Calculated properties

As1 Ca1 K1 [P4/nmm, No. 129], neutral native K interstitial, 24-atom cell, μi = μi(pure element) by GGA-PBEsol → energy of formation 1.16 eV
Ag2 La1 O4 [C2/c, No. 15], neutral Ag-on-La antisite defect, 28-atom cell, μi = μi(pure element) by SevenNet-l3i5 (machine-learned potential) → energy of formation 9.49 eV
Ca1 In9 La2 [P4/mmm, No. 123], neutral In vacancy defect (site 2 of 4), 24-atom cell, μi = μi(pure element) by r²SCAN → energy of formation 1.38 eV
Cd2 Hg1 Mg1 Te4 [Amm2, No. 38], neutral Mg vacancy defect, 32-atom cell, μi = μi(pure element) by DFT-LDA (remark: doubtful: it includes the strain energy of another functional's geometry) → energy of formation 3.56 eV
Ge1 La1 Ni1 [P4/nmm, No. 129], neutral native La interstitial, 24-atom cell, μi = μi(pure element) by vdW-DF-C09 (remark: doubtful: it includes the strain energy of another functional's geometry) → energy of formation 2.03 eV
Lu2 O7 Si2 [P21/c, No. 14], neutral O vacancy defect (site 3 of 4), 44-atom cell, μi = μi(pure element) by r²SCAN+D3(BJ)-ATM (remark: doubtful: it includes the strain energy of another functional's geometry) → energy of formation 6.51 eV
Na1 O2 Tl1 [P63/mmc, No. 194], neutral Na vacancy defect, 32-atom cell, μi = μi(pure element) by DFT-LDA (remark: doubtful: it includes the strain energy of another functional's geometry) → energy of formation 4.21 eV
Nb3In [P4/mmm], neutral In vacancy, 32-atom cell, Nb-rich by SOGGA (remark: doubtful: it includes the strain energy of another functional's geometry) → energy of formation 3.06 eV
S3 Sc2 Zr1 [P63/mmc, No. 194], neutral Sc vacancy defect, 36-atom cell, μi = μi(pure element) by OFR2 (remark: doubtful: it includes the strain energy of another functional's geometry) → energy of formation 0.82 eV
Ga1 Pt1 V1 [Cmcm, No. 63], neutral Pt vacancy defect, 24-atom cell, μi = μi(pure element) by HSE (remark: doubtful: it includes the strain energy of another functional's geometry) → energy of formation 2.70 eV
N5 Ta1 W4 [P-6m2, No. 187], neutral W vacancy defect (site 1 of 2), 40-atom cell, μi = μi(pure element) by HSE (remark: doubtful: it includes the strain energy of another functional's geometry) → energy of formation -2.41 eV
La1 Lu1 O2 [R-3m, No. 166], neutral La vacancy defect, 28-atom cell, μi = μi(pure element) by r²SCAN → energy of formation 1.18 eV